{"compound": "aqueous oxidation of the Si-Si bond of Si(OSiH3)(SiH3)2-SiH3 (a cluster model of silicon under its native oxide) by peracetic acid", "system": "stepwise oxidation mechanism, 3 additional explicit waters, etchant concentration 1 mol/L", "method": "PBE0-D3(BJ)/SMD//B3LYP-D4", "remark": "this method missed its lab check; the change with temperature is unreliable", "log₁₀(k_TST/s⁻¹) per bond (80 °C, [etchant] = 1 M)": -1.9}
{"compound": "trigonal BaSi2", "space_group": "P-3m1, #164", "system": "crystal structure from r2SCAN", "method": "r2SCAN + SOC", "Fermi velocity averaged over the Fermi surface [×10⁵ m/s]": 6.73}
{"compound": "unsupported (110) slab of rutile TiO2 (space group P42/mnm) containing 4 cation layers", "system": "adsorbate-free", "method": "r2SCAN+rVV10", "remark": "this method missed its lab check", "Δd_1,2/d_bulk (cation layers counted from the surface, average of both surfaces) [%]": 0.4, "Δd_2,3/d_bulk (cation layers counted from the surface, average of both surfaces) [%]": 3.6}
{"compound": "(001) surface of antipolar orthorhombic (Pbca) ZrO2", "system": "long axis a, bare, lowest termination found", "method": "r2SCAN+rVV10", "remark": "not checked against measurements", "surface energy [J/m²]": 2.02}
{"compound": "pristine NiSi(010) in the Pnma setting with b as the smallest lattice parameter", "system": "C atom (in CH3Al; bonded to 3 H and Al) of reacted AlHMe2 (split into CH4Al (on Ni and Si) and CH3 (on Si)), areal coverage of 0.89 per square nanometer", "method": "r2SCAN on r2SCAN+rVV10 geometries", "remark": "the thin slab distorts; the surface is metastable, as it has a lower form; other products may be lower", "Bader effective charge of carbon in the ground state [e]": -0.75, "Bader charge of C with the core hole (hole charge included) [e]": -1.34, "core-hole-induced increase in the adsorbate's Bader electron count (overestimates CT)": 0.47}
{"compound": "antipolar orthorhombic (Pbca) Hf0.5Zr0.5O2 with Yb on 12.5% of the cation sites and compensating vacancies on 3.12% of the O sites", "system": "stress-free, one quasi-random Hf14Zr14Yb4O62 cell", "method": "HSE06 on r2SCAN+rVV10 geometries", "remark": "not checked against measurements; 4f levels left out", "ΔE_HOMO relative to the polar Pca2_1 phase, aligned at the anions [eV]": -0.09, "E_CBM − E_CBM(polar Pca21 phase), aligned at the anions [eV]": -0.09}
{"compound": "GaN", "system": "vacancy-H pair (V_{Ga}–H_{i}), energetically preferred configuration in each charge state", "method": "DFT-HSE06", "remark": "not checked against measurements", "transition level ε(−/2−) measured from the VBM [eV]": 1.77, "pressure coefficient of ε(-1/-2) − EV [meV/GPa]": 1, "pressure dependence of the (-1/-2) level depth below EC, d(EC − ET)/dP [meV/GPa]": 37}
{"compound": "a free-standing (11-20) film of 10 cation layers cut from wurtzite (P63mc) ZnO", "system": "with 4 H2O taken up on each face per 29 Å² cell", "method": "r2SCAN on r2SCAN+rVV10 geometries", "remark": "the same calculation in r2SCAN+rVV10 missed its lab check", "specific surface energy (mean of both faces, relative to the crystal and free H2O at 0 K) [J/m^2]": -0.84, "reaction energy per H2O taken up by the bare film (negative if exothermic) [eV]": -0.909}